We ran AM05 on OsRuTe2Se2 (No. 5) (remark: doubtful: it includes the strain energy of another functional's geometry) and found that its excess enthalpy over a mechanical mixture of P2/m OsTeSe and P2/m RuTeSe is -0.837 meV/atom.

When Os3RuTe4Se4 (No. 12) is calculated with B3PW91 (remark: doubtful: it includes the strain energy of another functional's geometry), the excess enthalpy over a mechanical mixture of P2/m OsTeSe and P2/m RuTeSe is -0.711 meV/atom.